{"compound": "C₁₆H₁₀ClNO₂", "space_group": "P1̄, #2", "method": "HSE", "calculated minimum direct band gap [eV]": 3.37, "calculated fundamental gap including spin–orbit effects [eV]": 3.35}
{"compound": "Cl6 H2 Ir1", "space_group": "C2/c, #15", "method": "HSE", "calculated minimum direct band gap [eV]": 1.39}
{"compound": "Cl6 Cr1 Mn1", "space_group": "C2, #5", "method": "r2SCAN+U+rVV10", "calculated minimum direct band gap [eV]": 0.63}
{"compound": "CaPa2S6", "space_group": "P-31m", "method": "HSE", "calculated minimum direct band gap [eV]": 2.87, "calculated fundamental gap including spin–orbit effects [eV]": 2.65, "calculated lowest direct bandgap including spin-orbit interaction [eV]": 2.68}
{"compound": "O13 Pb4 Sc1 Ta3", "space_group": "R3m, #160", "method": "HSE", "calculated minimum direct band gap [eV]": 3.20, "calculated fundamental gap including spin–orbit effects [eV]": 2.57, "calculated lowest direct bandgap including spin-orbit interaction [eV]": 3.07}
{"compound": "α-AlF3", "space_group": "R-3c", "method": "HSE", "calculated minimum direct band gap [eV]": 10.52, "calculated fundamental gap including spin–orbit effects [eV]": 10.51, "observed": "band gap = 11.0 eV (approximate value)"}
{"compound": "Ag1 C4 F2 N4 P1", "space_group": "Pbcm, #57", "method": "HSE", "calculated minimum direct band gap [eV]": 5.40, "calculated fundamental gap including spin–orbit effects [eV]": 5.31}
{"compound": "Ho1 O4 Rb2 Y1", "space_group": "P3̄m1, #164", "method": "r²SCAN", "remark": "4f levels left out", "calculated minimum direct band gap [eV]": 4.52}
{"compound": "ordered CuI₀.₂₅Br₀.₅Cl₀.₂₅", "space_group": "I4̄2m, #121", "method": "HSE", "calculated minimum direct band gap [eV]": 2.37, "calculated fundamental gap including spin–orbit effects [eV]": 2.28, "calculated lowest direct bandgap including spin-orbit interaction [eV]": 2.28}
{"compound": "Au1 Sr1 Te3 Y1", "space_group": "Pnma, #62", "method": "HSE", "calculated minimum direct band gap [eV]": 1.27, "calculated fundamental gap including spin–orbit effects [eV]": 1.12, "calculated lowest direct bandgap including spin-orbit interaction [eV]": 1.13}
{"compound": "Pb1 Pd1 Ti1", "space_group": "F4̄3m, #216", "method": "HSE", "calculated minimum direct band gap [eV]": 1.49, "calculated fundamental gap including spin–orbit effects [eV]": 0.57, "calculated lowest direct bandgap including spin-orbit interaction [eV]": 1.33}
{"compound": "HfNF", "space_group": "Pmmn", "method": "r2SCAN+rVV10", "calculated minimum direct band gap [eV]": 2.69, "calculated fundamental gap including spin–orbit effects [eV]": 2.70}
{"compound": "Na2ScInSe4", "space_group": "P2/m", "method": "r²SCAN", "calculated minimum direct band gap [eV]": 1.38}
{"compound": "Au6 K1 Rb3 S5", "space_group": "P31m, #157", "method": "HSE", "calculated minimum direct band gap [eV]": 2.97, "calculated fundamental gap including spin–orbit effects [eV]": 2.84, "calculated lowest direct bandgap including spin-orbit interaction [eV]": 2.88}
{"compound": "Ca2 Fe2 N1 P2", "space_group": "C2/m, #12", "method": "r²SCAN", "calculated minimum direct band gap [eV]": 0.35}
{"compound": "C₅H₅N₃O₄", "space_group": "P2₁/c, #14", "method": "HSE", "calculated minimum direct band gap [eV]": 4.02, "calculated fundamental gap including spin–orbit effects [eV]": 3.97}